DFT results

fluorite-type BaF₂, fluorine vacancy–interstitial pair | RPA+ on HSE06's orbitals | energy of formation as dissociated, fully charged defects: 1.88 eV
orthorhombic YF₃, neutral vacant F site (on the site with bonds of Y 2.29, Y 2.30, Y 2.50 Å), q = 0, unpaired electrons: 1 | CCSD(T) embedded in RPA+ (remark: not checked against measurements) | E_form vs. ½ F₂(g): 7.27 eV
corundum Al₂O₃, neutral vacant O site, q = 0 | CCSD(T) embedded in RPA+ (remark: this method missed its lab check) | E_form vs. ½ O₂(g): 7.75 eV
polar orthorhombic HfO₂, neutral vacant O site (on the site with bonds of Hf 2.12, Hf 2.14, Hf 2.23, Hf 2.24 Å), q = 0 | r2SCAN (remark: this method missed its lab check) | E_form vs. ½ O₂(g): 6.57 eV